First-principles data

r2SCAN+D3(BJ) predicts that W4S3Se5 in Pm (-1.6% biaxial strain in the (001) plane) has a maximum distance from Se to its first-shell neighbors of 2.521 angstrom and a strain component in the direction normal to (001) of 0.670 %.